Calculated properties

GaMe3 adsorbed on InP(100)-(2×2), ending in P dimers with one H each, coverage 0.72 per nm², reacted: split into GaC2H6 (on P) and CH3 (on P), 1 Ga-C bond opened | ωB97M-V//r²SCAN+rVV10 (remark: not checked against measurements; other products may be lower) | reaction energy for chemisorption from the gas, with reaction at the surface (negative = exothermic) -2.06 eV
ZnEt2 adsorbed on bare Ge(111), with adatoms and rest atoms (2×2), coverage 0.60 per nm², reacted: split into ZnC2H5 (on Ge) and C2H5 (on Ge), 1 Zn-C bond opened | r²SCAN+rVV10 (remark: this method missed its lab check; other products may be lower) | reaction energy for chemisorption from the gas, with reaction at the surface (negative = exothermic) -2.05 eV
WCl5 on bare tetragonal rutile TiO2(110), coverage 0.87 per nm², reacted: split into WCl3 (on O and Ti) and 2 × Cl (on Ti), 2 W-Cl bonds opened | RPBE-D3//r²SCAN+rVV10 (remark: not checked against measurements; depends on the slab's thickness; other products may be lower) | reaction energy for chemisorption from the gas, with reaction at the surface (negative = exothermic) -2.56 eV
O3 on GaAs(100)-(2×2) whose top layer is As dimers, each capped by one H, coverage 0.78 per nm², reacted: split into O2 (on As and Ga) and O (on As and Ga), 1 O-O bond opened | HSE06-D3//r²SCAN+rVV10 (remark: not checked against measurements; other products may be lower) | reaction energy for chemisorption from the gas, with reaction at the surface (negative = exothermic) -4.41 eV
Si(OEt)4 adsorbed on bare TiN(111), ending in Ti, coverage 0.68 per nm², reacted: split into SiC6H15O3 (on Ti) and C2H5O (on Ti), 1 Si-O bond opened | r²SCAN+rVV10 (remark: this method missed its lab check; the slab's magnetism is unchecked; the slab's magnetism is probably much exaggerated; other products may be lower) | reaction energy for chemisorption from the gas, with reaction at the surface (negative = exothermic) -4.39 eV
CF2 adsorbed on Br-terminated Si(100)-(2×1) with one Br per dimer atom, coverage 0.85 per nm², reacted: its C on 2 Si, inserted into a surface bond, and in the surface 1 Si-Si bond opened | HSE06-D3//r²SCAN+rVV10 (remark: not checked against measurements; other products may be lower) | reaction energy for chemisorption from the gas, with reaction at the surface (negative = exothermic) -1.60 eV
PH3 adsorbed on GaN(0001), with three Cl for every four top Ga atoms, coverage 0.95 per nm², reacted: its P on 1 Ga, Cl came loose from the slab, and in the surface 6 Ga-Cl bonds opened and 2 Ga-Cl bonds formed | ωB97M-V//r²SCAN+rVV10 (remark: not checked against measurements; the slab has an unscreened polarization field; other products may be lower) | reaction energy for chemisorption from the gas, with reaction at the surface (negative = exothermic) -0.63 eV
SiH2(NEt2)2 adsorbed on bare Cu2O(111), coverage 0.81 per nm², reacted: split into SiC8H21N2 (on Cu and O) and H (on Cu), 1 Si-H bond opened | rev-vdW-DF2//r²SCAN+rVV10 (remark: not checked against measurements; other products may be lower) | reaction energy for chemisorption from the gas, with reaction at the surface (negative = exothermic) -2.66 eV
Si2Cl6/m-HfO2(-111), hydroxylated (terminal OH: 2.3 nm⁻², bridging OH: 2.3 nm⁻², H2O: 2.3 nm⁻²), coverage 0.76 per nm², reacted: split into Si2Cl4 (on O) and 2 × Cl (on Hf), 2 Si-Cl bonds opened | HSE06-D3//r²SCAN+rVV10 (remark: not checked against measurements; other products may be lower) | reaction energy for chemisorption from the gas, with reaction at the surface (negative = exothermic) -3.01 eV
trisilylamine adsorbed on bare wurtzite ZnO(10-10), coverage 0.75 per nm², reacted: split into Si3NH7 (on O) and 2 × H (on Zn), 2 Si-H bonds opened | ωB97M-V//r²SCAN+rVV10 (remark: not checked against measurements; other products may be lower) | reaction energy for chemisorption from the gas, with reaction at the surface (negative = exothermic) -3.68 eV
EtSH adsorbed on hydroxylated tetragonal SrTiO3(001), SrO-ended, with 3.3 OH that bridge two Sr and 3.3 lattice OH per nm², coverage 0.83 per nm², reacted: split into C2H5S (on Sr) and H (on O), 1 S-H bond opened | RPBE-D3//r²SCAN+rVV10 (remark: not checked against measurements; the real surface's reconstruction is left out; the surface is metastable, as it has a lower form; other products may be lower) | reaction energy for chemisorption from the gas, with reaction at the surface (negative = exothermic) -1.16 eV
adsorbed O3 on clean ZrN(100), coverage 0.73 per nm², reacted: split into 3 × O (on Zr), 2 O-O bonds opened | r²SCAN+rVV10 (remark: this method missed its lab check; other products may be lower) | reaction energy for chemisorption from the gas, with reaction at the surface (negative = exothermic) -13.11 eV
HBr adsorbed on Pt(111), with a quarter layer of O in fcc hollows (2×2), coverage 0.94 per nm², reacted: split into Br (on Pt) and H (on O), 1 Br-H bond opened | vdW-DF2 (remark: not checked against measurements; other products may be lower) | reaction energy for chemisorption from the gas, with reaction at the surface (negative = exothermic) -0.90 eV
SiH3(NiPr2) adsorbed on the clean Pd(111) surface, coverage 0.95 per nm², reacted: split into SiC6H14N (on Pd) and 3 × H (on Pd), 3 Si-H bonds opened | vdW-DF2 (remark: the same calculation in r2SCAN+rVV10 missed its lab check; other products may be lower) | reaction energy for chemisorption from the gas, with reaction at the surface (negative = exothermic) -2.61 eV
Ta(NMe2)5 adsorbed on bare β-Si3N4(0001), coverage 0.67 per nm², reacted: split into TaC8H23N4 (on N and Si), H (on N) and C2H6N (on Si), 1 Ta-N and 1 C-H bonds opened | RPBE-D3//r²SCAN+rVV10 (remark: not checked against measurements; the surface is metastable, as it has a lower form; other products may be lower) | reaction energy for chemisorption from the gas, with reaction at the surface (negative = exothermic) -4.83 eV
MoOCl4 adsorbed on bare CoSi2(111), ending in a Si-Co-Si trilayer, coverage 0.91 per nm², reacted: split into MoOCl2 (on Co and Si), Cl (on Si) and Cl (on Co and Si), 2 Mo-Cl bonds opened | rev-vdW-DF2 (remark: not checked against measurements; other products may be lower) | reaction energy for chemisorption from the gas, with reaction at the surface (negative = exothermic) -3.75 eV